Calculated properties

Within PET-OMAD-S (machine-learned potential), Sn3Ge3SeS3Te2 (P1) (P1 order with 38% unlike pairs) (remark: doubtful: the cells may differ in a second way, such as a distortion that only some of them made, so their differences needn't come from the stated change) is found to have a ΔE relative to the Cm configuration of 2.038 meV per atom.

Within PET-MAD-S 1.6 (machine-learned potential), monoclinic AlIn4P3SbAs (Cm) (P1 ordering, 67% unlike pairs) is found to have a ΔE relative to the Cm configuration of 4.696 meV per atom.

Within HSE12, monoclinic scandium aluminum niobium oxide Sc2AlNbO7 (C2/m) (C2/m ordering, 0% unlike pairs) (remark: doubtful: it includes the strain energy of another functional's geometry) is found to have a ΔE relative to the Cm configuration of 91.01 meV per atom.

Within EAM (force field), monoclinic Pt-Ni-Pd compound Pt10NiPd (P2/m) (remark: doubtful: the cells may differ in a second way, such as a distortion that only some of them made, so their differences needn't come from the stated change) is found to have a ΔE relative to the Cm configuration of 53.86 meV per atom.

triclinic BiSbS4 (P-1) was studied in PET-OMAD-S+D3(BJ) (machine-learned potential), where its ΔE relative to the Cm configuration equals 3.578 meV per atom.

monoclinic Ni2CoWMoSi4 (C2) (C2 ordering, 100% unlike pairs) was studied in HSE (remark: doubtful: it includes the strain energy of another functional's geometry), where its ΔE relative to the Cm configuration equals -2.092 meV per atom.

Within HSE, orthorhombic Cu3AsS3Se (Ama2) (remark: doubtful: it includes the strain energy of another functional's geometry) is found to have a ΔE relative to the Cm configuration of 4.025 meV per atom.

triclinic indium aluminum gallium selenide In2AlGa3Se6 (P1) (ordered P1 structure) was studied in HSE06+D3(BJ) (remark: doubtful: it includes the strain energy of another functional's geometry), where its ΔE relative to the Cm configuration equals 1.199 meV per atom.